Q: What does r2SCAN+rVV10 give for the short-circuited IrAl(001)/wz-Zn$_{0.67}$Mg$_{0.33}$O(0001)/IrAl(001) heterostructure with each electrode terminated by its Al plane (8 cation planes thick, ordered alloy with zigzag chains of the rarer cation, CsCl-type IrAl strained to fit the film, single domain, at the interface that the polarization points toward) (remark: not checked against measurements; the electrode is strained by up to 6.2%; an interface reacted; the film reconstructed here)?
A: The area-normalised count of contacts from film oxygen to electrode aluminum is 7.3 per nm², the shortest O(film)–Al(electrode) distance is 1.75 Å, the ⟨d⟩ of O(film)–Al(electrode) contacts is 1.81 Å, the area-normalised count of contacts from film zinc to electrode aluminum is 6.1 per nm², the shortest Zn(film)–Al(electrode) distance is 2.54 Å and the ⟨d⟩ of Zn(film)–Al(electrode) contacts is 2.70 Å.

Task: estimate the r2SCAN+rVV10 result for a shorted capacitor of wurtzite Zn0.67Mg0.33O (0001) between Al-ended CoAl(001) electrodes (8 cation planes thick, ordered alloy with zigzag chains of the rarer cation, CsCl-type CoAl strained to fit the film, single domain, at the interface that the polarization points toward) (remark: not checked against measurements; an interface reacted; the film reconstructed here).
Answer: area-normalised count of contacts from film oxygen to electrode aluminum 7.3 per nm², shortest O(film)–Al(electrode) distance 1.78 Å, ⟨d⟩ of O(film)–Al(electrode) contacts 1.82 Å, area-normalised count of contacts from film zinc to electrode aluminum 8.6 per nm², shortest Zn(film)–Al(electrode) distance 2.62 Å and ⟨d⟩ of Zn(film)–Al(electrode) contacts 2.72 Å